DFT results

FeGeMn₂ in I4̄m2
functional: r2SCAN
net magnetic moment μ: 0.39 Bohr magnetons per atom

BaFSc in I4/mmm
functional: r2SCAN
net magnetic moment μ: 0.01 Bohr magnetons per atom

Ba8MgCdSc2Ru2Mo2O24 in Pmm2
functional: r2SCAN+U+rVV10
net magnetic moment μ: 0.00 Bohr magnetons per atom

AlPdScTe₅ in P1̄
functional: r2SCAN+rVV10
net magnetic moment μ: 0.00 Bohr magnetons per atom

Cr₂GeMn in P2₁/m
functional: r2SCAN
remark: the magnetic order is undecided
net magnetic moment μ: 0.00 Bohr magnetons per atom

Ba2Co2O5 in Pnma
functional: r2SCAN+U
net magnetic moment μ: 0.00 Bohr magnetons per atom

TbFeSi in Pnma
functional: r2SCAN
remark: 4f moments left out
net magnetic moment μ: 0.00 Bohr magnetons per atom
expt.: TbFeSi (PbFCl type, P4/nmm): saturation moment per atom 1.37 μB

Br₁₆Cd₉ in R3̄
functional: r2SCAN+rVV10
net magnetic moment μ: 0.00 Bohr magnetons per atom

Hf₃O₅ in Cc
functional: r2SCAN
remark: the magnetic order is undecided
net magnetic moment μ: 0.04 Bohr magnetons per atom

BaO₆STe in P4̄2₁m
functional: r2SCAN
net magnetic moment μ: 0.00 Bohr magnetons per atom

CuNi₂Si₄ in R3̄m
functional: r2SCAN
net magnetic moment μ: 0.00 Bohr magnetons per atom

Fe₆GaGe in P6̄m2
functional: r2SCAN
net magnetic moment μ: 1.89 Bohr magnetons per atom

CoNiPt2 in P4/mmm
functional: r2SCAN
net magnetic moment μ: 0.93 Bohr magnetons per atom

MnOs₆Tc in P6̄m2
functional: r2SCAN
net magnetic moment μ: 0.12 Bohr magnetons per atom

FeMoNaO₅ in P3m1
functional: r2SCAN+U
net magnetic moment μ: 0.00 Bohr magnetons per atom

NiO₅Sc₂ in P4₂/mbc
functional: r2SCAN+U
net magnetic moment μ: 0.00 Bohr magnetons per atom